Simulation summary

| Formula | System | Method | Zr-C bond length (avg.) [Å] | Shortest intermolecular hydrogen–hydrogen contact distance [Å] | Shortest intermolecular C···H distance [Å] | Shortest intermolecular carbon–carbon contact distance [Å] | Shortest intermolecular Zr···C distance [Å] |
|---|---|---|---|---|---|---|---|
| solid Zr(C13H19)(C7H7) (C13H19 has SMILES C=C(C)[CH-]C1=CCC2CC1C2(C)C, C7H7 has SMILES C1=CC=C[CH-]C=C1) | crystal type: molecular, space group: P212121, formula units per primitive cell: 4 | rev-vdW-DF2 | 2.438 | 2.14 | 2.72 | 3.44 | 4.29 |